{"formula": "methylated amorphous SiO2 (a model of SiOCH), with 2.8 Si-CH3 and 1.4 OH per nm²", "case": "reaction [CO2]H* + RuO4 → [CO2]ORuO2(OH)* at a full inhibitor layer of HCOOH (bound by HCOOH + OH* → CHO2* + H2O; 1.4 per nm²), 1.45 nm² cell", "xc": "optB88-vdW//r2SCAN+rVV10", "remark": "not checked against measurements; one patch of a glass that a learned potential made; the slab may have a lower form", "energy of the transition state with respect to the separated reactants [eV]": 0.26, "activation barrier relative to the adsorbed state [eV]": 0.88, "reaction energy with the products still adsorbed, referenced to the separated reactants [eV]": -1.68}
{"formula": "a-Si3N4 with an areal density of 4.3 per nm² for NH2 and 4.3 per nm² for NH", "case": "reaction [C5H7O2]* + RuO4 → [C5H7O2]O2RuO2* at a full inhibitor layer of acetylacetone (enol) (bound by Hacac + NH2* → C5H7O2* + NH3; 3.4 per nm²), less one molecule per cell,, surface cell area 1.16 nm²", "xc": "HSE06-D3(BJ)//r2SCAN+rVV10", "remark": "not checked against measurements; an unconfirmed saddle; its edge-sharing tetrahedra may be unusually reactive; one patch of a glass that a learned potential made; the slab has a lower form", "energy of the transition state with respect to the separated reactants [eV]": -0.24, "activation barrier relative to the adsorbed state [eV]": 0.25}